Calculations on a surface O atom (bonded to Hf, and to O of the adsorbate; 0.3 Å above the adsorbate-free surface's top heavy atom) beside intact adsorbed O3 on clean monoclinic HfO₂(001) surface (adsorbed at an areal density of 0.95/nm²) with r2SCAN+rVV10 (remark: the surface is metastable, as it has a lower form; at best metastable, as a reacted form is lower; a bond of the surface opens) yield an O–Hf bond length of 2.07 Å and a distance from O to the bonded O atom of the adsorbate of 1.47 Å.